Q: What does ωB97X-D3(BJ) give for gaseous MoO2Cl2(py) (name: dichlorodioxo(pyridine)molybdenum)?
A: The r(Mo-O) (center to ligand) is 1.669 Å, the shortest central atom–ligand distance d(Mo–Cl) is 2.282 Å, the longest Mo–Cl distance from the central atom to a ligand is 2.325 Å, the Mo–N distance is 2.285 Å, the angle between two Mo–Cl bonds is 91 deg and the smallest chlorine–molybdenum–nitrogen angle is 77 deg.

Q: What does ωB97X-D3(BJ) give for the gas-phase reaction MoOCl4 + Si(OCH3)(OSiH3)3 → MoO(OSi(OSiH3)3)Cl3 + CH3Cl (second reactant: a molecular model of a methoxy group; surface modeled: silica) (remark: the new group bends back onto the metal, which a surface may not allow)?
A: The length of the newly formed Mo–O bond in the first product is 1.85 Å, the MBO of the newly formed Mo–O bond in product 1 is 1.04 and the Hirshfeld stockholder charge on the first product's molybdenum atom is 0.88 e.

Task: estimate the ωB97X-D3(BJ) result for the transition state of the gas-phase oxygen transfer MoOCl4 + CO → MoCl4 + CO2 (along the singlet reaction coordinate).
Answer: breaking Mo–O bond length 1.78 Å, Mayer bond order (MBO) of the Mo–O bond being broken 1.41, length of the developing carbon–oxygen bond 1.64 Å and C–O Mayer bond order (forming bond) 0.46

Q: What does ωB97X-D3(BJ) give for gaseous MoO2(NEt2)⁻ (singlet, anion of: (diethylamido)dioxomolybdenum)?
A: The r(Mo-O) (center to ligand) is 1.719 Å, the Mo–N distance is 1.987 Å, the angle N-Mo-O is 121 deg and the angle between two Mo–O bonds is 118 deg.